Simulation summary

The reaction RuO4 → RuO3* + O* at a full inhibitor layer of butyl(dimethylamino)dimethylsilane (bound by SiMe2(nBu)(NMe2) → SiC8H20N* + ½ H2; 1.3 per nm²) on Cu(111) (clean surface) (in-plane cell area 1.48 nm²) was studied in r2SCAN+rVV10, where its TS bond length of the reacting Ru–O pair equals 2.95 Å, its TS bond length of the reacting Ru–Cu pair equals 2.80 Å and its TS bond length of the reacting O–Cu pair equals 1.85 Å.
The reaction [C7H6O]* + Ru(tmm)(CO)3 → [C7H6O]Ru(tmm)(CO)2* + CO (Ru(tmm)(CO)3 = tricarbonyl(trimethylenemethane)ruthenium) at a full inhibitor layer of benzaldehyde (bound by benzaldehyde → benzaldehyde*; 2.2 per nm²) on bare TiN(100) (1.78 nm² cell) was studied in r2SCAN+rVV10 (remark: an unconfirmed saddle; other bonds change too), where its TS bond length of the reacting Ru–O pair equals 2.64 Å and its TS bond length of the reacting Ru–C pair equals 2.60 Å.